DFT results

With r2SCAN+rVV10 on rev-vdW-DF2 geometries, we obtain for an ordered monolayer of the carboxylic acid C12H22O2 (R-COOH → RCOO* + H*, R = undec-10-enyl, H* on a surface anion) on bare monoclinic HfO2(001) (3.79 molecules per nm², 1 per cell) (remark: this kind of calculation missed its lab check; such changes were mostly too negative; the surface may rebuild to a lower form; includes a rearrangement of the surface) a WF shift vs. uncoated substrate (flat-band vacuum-level step) of -1.63 eV.

Calculations on Cu on one Ru site paired with F displaced from the center of a second, vacant Ru site in Ru (P6₃/mmc) (96-site supercell, 2.23 Å apart, on lattice sites 2.65 Å apart, sharing 2 host neighbours, F beside 2 Ru) with RPBE on rescaled r2SCAN geometries (remark: the same calculation in r2SCAN missed its lab check on indium's pairs in Cu and Ag; may include binding to the vacancy beside F) yield a binding energy E_b (positive values indicate an attractive interaction) of 0.495 eV.

With optB88-vdW on rev-vdW-DF2 geometries, we obtain for an ordered monolayer of the carboxylic acid C5H10O2 (R-COOH → RCOO* + H*, R = butyl, H* on a surface anion) on clean GaN(101̄0) (3.04 molecules per nm², 1 per cell) (remark: this kind of calculation missed its lab check; such changes were mostly too negative) a WF shift vs. uncoated substrate (flat-band vacuum-level step) of -1.36 eV.

With r2SCAN with semicore states, we obtain for an O atom (bonded to 1 Ga and 2 Zn at 1.80 to 1.92 Å) in Ga-Zn-O in the amorphous phase (Ga:Zn at. ratio 2:1) (defect-free, quenched sample 6) (remark: such values missed their lab check; a learned potential made the glass) a ¹⁷O C_Q of 5.72 MHz.

Calculations on an O atom (bonded to 1 In and 3 Zn; 3.25 Å from the defect) (the higher in shift of 2 such) at an O vacancy holding one H (charge +1; as H on metal; the missing O was bonded to 1 In and 3 Zn; nearest metals Zn at 2.0 Å, Zn at 2.1 Å, In at 2.4 Å, Zn at 2.8 Å and Zn at 3.4 Å) in amorphous In-Zn oxide (In:Zn = 1:3) with DFT (r2SCAN) (remark: not checked against measurements; a learned potential made the glass; without the cell's charged background, about 0.2 eV higher per unit of positive charge; with the core hole its sign may differ) yield an initial-state ΔBE(O 1s) vs. the O mean in the defect-free film of 0.49 eV and a ΔE_B(O 1s, initial state) with respect to the same site in the defect-free cell of 0.24 eV.

Calculations on the etch reaction InF3(s) + iPrOH(g) → InF2(OiPr)(g) + HF(g) of solid InF₃ (R-3c) with rev-vdW-DF2//r2SCAN+rVV10 (remark: only r2SCAN+rVV10 has a lab check's verdict) yield an overall reaction energy per removed atom of 3.05 eV.

With harmonic transition-state theory on rev-vdW-DF2, we obtain for the reaction Mo(CH2CHCH2)Cp(CO)2* + H* → Mo(CH2CHCH2)(CO)2* + CpH* on Mo(111) (remark: this method missed its lab check on barriers; the path may rise further; the barrier may be far too high, as the path may not begin at the reactant's lowest pose; only an estimate, as no saddle converged) a lg(k_f/s⁻¹) at 200 °C, site-normalised, unit coverages of -6.1, a lg(k_f/s⁻¹) at 300 °C, site-normalised, unit coverages of -2.7, a lg(k_f/s⁻¹) at 400 °C, site-normalised, unit coverages of -0.3 and a log10 of the reverse rate coefficient in s⁻¹ per surface site at 300 °C, for unit coverages of the reacting species of -4.9.

Calculations on Co on Mg's site in MgO (Fm-3m) (charge 0, spin 3/2, about D2h symmetry, nucleus: Mg with 6 O at 2.09 to 2.10 Å, 4.21 Å from the atom with the most spin, mean of 6 alike) with hybrid DFT (HSE06) yield a ²⁵Mg quadrupolar coupling constant C_Q of -0.30 MHz, a ∫(ρ↑ − ρ↓) dV over the atom's Voronoi cell of 0.003 electrons, an integrated s spin density inside the atomic PAW sphere of 0.001 electrons and a p-projected spin magnetization within the atom's PAW sphere of 0.001 electrons.

With rev-vdW-DF2, we obtain for SiH2Cl adsorbed on Ni/Si-terminated NiSi(111) precovered with 0.6 iPr-dad per nm² (1.54 nm² cell, iPr-dad: 1,4-diisopropyl-1,4-diazabutadiene) (remark: this method missed its lab check on clean surfaces; the clean surface's cell may differ in width) an adsorption energy difference from the bare surface (positive if weaker) of -0.08 eV.

Calculations on the band of the O-H stretch of OH bonded to Ga (one mode per cell) at the reacting site after the step O-H* + AlMe3 → O-AlMe2* + CH4 on amorphous InGaZnO₄ slab bearing 6.9 OH per square nanometer of surface (1.2 nm² cell) with DFT (PBEsol) (remark: one small patch, and a learned potential made the glass; the product may have lower forms) yield a bond length averaged over the stretching bonds of 0.973 Å.

Calculations on one N2 molecule in GeS₂ glass (at one cell's bottleneck, centred 2.45 Å from the nearest atom of the undisturbed glass, closest contact N to S 3.10 Å, at the transition state) with r2SCAN+rVV10 (remark: a learned potential made the glass; the top is approximate, as no saddle converged) yield a total Bader charge of the molecule of -0.05 e, an intramolecular bond distance of 1.113 Å, a maximum atomic displacement of the glass of 0.82 Å and an E_strain (glass) of 0.39 eV.

Calculations on an Au atom dissolved interstitially in amorphous HfSiO₄ (charge +1, mean over cells' lowest sites) with DFT (r2SCAN) (remark: this method missed its lab check; a learned potential made the glass) yield a NN distance around Au of 2.01 Å.